Simulation summary

Crystal; Symmetry; System; Method; Remark; Result
tetragonal Fe3Al5 (110) surface; P4/mmm; t_film = 6.2 Å; r2SCAN; doubtful; WF 4.51 eV
triclinic TiVO4; P-1; -; r2SCAN+rVV10; -; largest atomic spin magnetic moment 0.766 Bohr magnetons
monoclinic VSnPtSe6; Cm; 2D sheet, number of layers: 1; r2SCAN+D3(BJ); -; "avg. NN distance rNN 2.517 Å; z_max − z_min of the atomic positions 3.179 Å; cell length a 3.677 Å; b-axis length 18.48 Å"
orthorhombic Sc2TaNbO8; Immm; -; PBEsol; doubtful: the cell and its end members may not have kept one structure; excess enthalpy over a mechanical mixture of Cmmm ScTaO4 and Cmmm ScNbO4 0.151 meV per atom
tetragonal CrNbCN; P4/mmm; neutral C vacancy, vs. pure elements, 32 atoms/cell; PBEsol; -; energy of formation 0.37 eV
tetragonal SrVCoP2; I-4m2; -; MACE-MPA-0 (machine-learned potential); -; bulk modulus 70 GPa
rhombohedral KYIn2Cl6; R3; substitutional Sr impurity at the Y site, site fraction 1/4; PBEsol+SOC; -; "total spin moment per cell 0.997 Bohr magnetons; largest atomic spin magnetic moment 0.355 Bohr magnetons; maximum absolute m_orb over all atomic sites 0.001 Bohr magnetons"
Fe3Al; -; (10-10)-oriented film, ~9 Å slab cut parallel to the {10-10} planes of the hexagonal parent structure; MS-B86bl; -; WF 4.39 eV
orthorhombic TiSi (010) surface; Cmmm; t_film = 10.3 Å; PBEsol; -; E_surf 1.40 J/m²
Cu4As; I4/m; (110) surface, 12.3 Å film; PBEsol; -; E_surf 1.59 J/m²
orthorhombic LaFeSi2 (100) surface; Cmcm; t_film = 8.2 Å; r2SCAN; -; magnetic moment 0.60 Bohr magnetons per atom
monoclinic Li3Tl2Br5 (010) surface; C2/m; t_film = 6.3 Å; HISS; -; VBM depth below vacuum 7.11 eV
Cr4SnS8; F-43m; (001) surface, 10.0 Å film; PBEsol+DMFT; -; "max. long-lived d moment (PM state) 3.101 Bohr magnetons; max. instantaneous d moment 3.327 Bohr magnetons"
monoclinic Ti4C2SnPb; P2/m; -; HSE12s; -; bulk modulus 141 GPa
LaY4Au5; -; (110)-oriented film, ca. 10 Å thick, outermost gold exchanged for nickel; HSE06; -; WF 2.88 eV
Ga5Al2N5As2; Cm; -; PET-MAD-S 1.6 (machine-learned potential); -; ΔHf -0.55 eV atom⁻¹